When the (100) surface of Al$_2$Ni$_3$ [No. 43] (film 4.2 angstroms in thickness) is calculated with DFT (LDA) (remark: doubtful: it includes the strain energy of another functional's geometry), the γ$_{surf}$ is 2.32 J m⁻².

When the (100) surface of Ge$_2$Rh$_5$Si [No. 55] (film 13.4 angstroms in thickness) is calculated with HISS (remark: doubtful: it includes the strain energy of another functional's geometry), the γ$_{surf}$ is 1.92 J m⁻².

When the (010) surface of Cd$_3$Cl$_2$O$_2$ [No. 14] (film 10.1 angstroms in thickness) is calculated with hybrid DFT (HSE06), the γ$_{surf}$ is 0.52 J m⁻².

When the (010) surface of Rb2CaZn2Se4 [C2/m] (4.1 Å film) is calculated with DFT (LDA) (remark: doubtful: it includes the strain energy of another functional's geometry), the γ$_{surf}$ is 0.41 J m⁻².

We ran r2SCAN+rVV10 on the (010) surface of Cu$_3$NiPt [No. 44] (film 7.0 angstroms in thickness) and found that its γ$_{surf}$ is 2.26 J m⁻².

When the (10-10) surface of Y3IrAu2In3 [P-62m] (19.8 Å film) is calculated with vdW-DF-C09 (remark: doubtful: it includes the strain energy of another functional's geometry), the γ$_{surf}$ is 1.63 J m⁻².

We ran optB88-vdW on the (110) surface of Bi$_3$Ca$_2$In$_2$ [No. 12] (film 8.7 angstroms in thickness) (remark: doubtful: it includes the strain energy of another functional's geometry) and found that its γ$_{surf}$ is 0.51 J m⁻².

When the (101) surface of Ni$_5$Sc$_4$Zr [No. 123] (film 12.2 angstroms in thickness) is calculated with HSE12s (remark: doubtful: it includes the strain energy of another functional's geometry), the γ$_{surf}$ is 1.79 J m⁻².

When the (11$\bar{2}$0) surface of RhSr$_2$Zn [No. 160] (film 4.3 angstroms in thickness) is calculated with HSE12s (remark: doubtful: it includes the strain energy of another functional's geometry), the γ$_{surf}$ is 0.50 J m⁻².

We ran PET-OMat-S (machine-learned potential) on the (001) surface of In2SnBr2I2 [C2/m] (15.0 Å film) and found that its γ$_{surf}$ is 0.08 J m⁻².

When the (010) surface of Cd2SeTe [Pmn21] (8.9 Å film) is calculated with PET-MAD-S 1.6 (machine-learned potential), the γ$_{surf}$ is 0.27 J m⁻².

When the (10$\bar{1}$0) surface of MgPb$_3$S$_2$Se$_2$ [No. 166] (film 4.7 angstroms in thickness) is calculated with hybrid DFT (HSE06), the γ$_{surf}$ is 0.18 J m⁻².